Calculated properties

hexagonal SrLiSb (P63/mmc, no. 194); HSE06 hybrid DFT; computed direct band gap 1.82 eV; computed band gap including spin-orbit coupling 1.19 eV
rhombohedral Zn2Sr3As2S2 (R-3m, no. 166); HSE06 hybrid DFT; computed direct band gap 1.43 eV